{"formula": "L21 Fe2TiGe", "xc": "DFT-r2SCAN", "net spin moment [μB per atom]": 0.00}
{"formula": "Be10Si3O16", "sg": "Pmn2_1, no. 31", "xc": "DFT-r2SCAN", "net spin moment [μB per atom]": 0.00}
{"formula": "BeWO4", "sg": "I4_1/amd, no. 141", "xc": "DFT-r2SCAN", "net spin moment [μB per atom]": 0.00}
{"formula": "Fe3GeH", "sg": "Pm-3m, no. 221", "xc": "DFT-r2SCAN", "net spin moment [μB per atom]": 1.58}
{"formula": "TiRu2O7", "sg": "C222_1, no. 20", "xc": "r2SCAN+rVV10", "net spin moment [μB per atom]": 0.00}
{"formula": "BaSiBi2", "sg": "P21", "xc": "DFT-r2SCAN", "net spin moment [μB per atom]": 0.00}
{"formula": "CuMg4V2O10", "sg": "P1, no. 1", "xc": "DFT-HSE06", "net spin moment [μB per atom]": 0.06}
{"formula": "Nb7Ge", "sg": "P4/nmm, no. 129", "xc": "DFT-r2SCAN", "net spin moment [μB per atom]": 0.00}
{"formula": "inverse Heusler Fe2CoGa", "xc": "DFT-r2SCAN", "net spin moment [μB per atom]": 1.60, "measured": "Fe2CoGa (L2_1, Fm-3m): saturation moment per atom 1.27 μB"}
{"formula": "Cu3ZnTe4", "sg": "P3m1, no. 156", "xc": "r2SCAN+rVV10", "net spin moment [μB per atom]": 0.00}
{"formula": "ScIn5S4", "sg": "P6_3/mmc, no. 194", "xc": "r2SCAN+rVV10", "net spin moment [μB per atom]": 0.00}
{"formula": "GeNb2O7", "sg": "P2_1/c, no. 14", "xc": "r2SCAN+rVV10", "net spin moment [μB per atom]": 0.00}
{"formula": "FeMo3S8", "sg": "Pm, no. 6", "xc": "DFT-r2SCAN", "remark": "the magnetic order is undecided", "net spin moment [μB per atom]": 0.00}
{"formula": "ordered Sn0.75Ge0.25Te", "sg": "R3m, no. 160", "xc": "r2SCAN+rVV10", "net spin moment [μB per atom]": 0.00}
{"formula": "Cs2PtI4Cl2", "sg": "P4_2/mnm, no. 136", "xc": "DFT-r2SCAN", "net spin moment [μB per atom]": 0.00}
{"formula": "RbFe3Mo2O11", "sg": "P321, no. 150", "xc": "r2SCAN+U", "net spin moment [μB per atom]": 0.00}